Computed values

Compound; Space group; System; Functional; Remark; Result
Mn6PdFe2; #12; -; PET-OMat-S (machine-learned potential); not the ground state; volume 11.9 Å³ per atom
Pt3MnLa2As4; #115; neutral platinum-site vacancy (4-fold site), relative to the pure elements, supercell of 30 atoms; vdW-DF-cx; "not the ground state; doubtful: it includes the strain energy of another functional's geometry"; formation energy 1.01 eV